Compound  Case  Theory  Remark  Result
additional Br adatom on Mo(110) already carrying 5.3 Br atoms/nm²  surface cell area 1.12 nm²  rev-vdW-DF2  this method missed its lab check on clean surfaces; the layer rearranges into a higher form than its reference, and a lower one may exist  binding energy to the surface (negative if bound) -3.45 eV; change in adsorbate binding energy from the clean surface (positive = weakened, negative = strengthened) 0.60 eV
Ta(NtBu)(NEt2)3 adsorbed on fluorinated monoclinic HfO2(-111), with 18.3 F per nm²  molecularly adsorbed at 0.57 per nm²  rev-vdW-DF2//r2SCAN+rVV10  not checked against measurements; the surface is metastable, as it has a lower form; a bond of the surface opens  ΔE_ads (negative means binding) -1.53 eV
AlMe2Cl adsorbed on α-cristobalite SiO2(101) with 4.9 Si-H per nm²  molecularly adsorbed at 0.61 per nm²  ωB97M-V//r2SCAN+rVV10  not checked against measurements; counts from the monomer, though the vapour can be largely dimers  ΔE_ads (negative means binding) -0.75 eV
SiH3(NMe2) adsorbed on Si(100)-(2×1), with one F on each dimer atom  molecularly adsorbed at 0.85 per nm²  rev-vdW-DF2//r2SCAN+rVV10  not checked against measurements; at best metastable, as a reacted form is lower in r2SCAN+rVV10  ΔE_ads (negative means binding) -0.44 eV
F2 on an a-Al2O3 surface with an OH density of 7.2 nm⁻²  molecularly adsorbed at 0.90 per nm²  ωB97M-V//r2SCAN+rVV10  not checked against measurements; one small patch, and a learned potential made the glass; the surface is metastable, as it has a lower form; at best metastable, as a reacted form is lower in r2SCAN+rVV10  ΔE_ads (negative means binding) 0.27 eV
AlH3(N(CH3)3) adsorbed on Ru(0001) precovered with 13.8 Al per nm²  surface cell area 1.02 nm²  optB88-vdW//rev-vdW-DF2  the same calculation in rev-vdW-DF2 missed its lab check on clean surfaces; an adsorbed state may be short-lived  binding energy to the surface (negative if bound) -0.89 eV